{"formula": "Ca₂IrIn₈", "sg": "P4/mmm, tetragonal", "xc": "DFT-r2SCAN", "ratio of absorption cross-section to particle volume for a small sphere suspended in water at wavelengths of 400 to 700 nm [μm²/μm³]": 15, "ratio of absorption cross-section to particle volume for a small sphere suspended in water at wavelengths of 700 to 1350 nm [μm²/μm³]": 3.0}
{"formula": "Mg₆RhIr₂", "sg": "P3̄m1, trigonal", "xc": "DFT-r2SCAN", "ratio of absorption cross-section to particle volume for a small sphere suspended in water at wavelengths of 400 to 700 nm [μm²/μm³]": 22, "ratio of absorption cross-section to particle volume for a small sphere suspended in water at wavelengths of 700 to 1350 nm [μm²/μm³]": 5.6}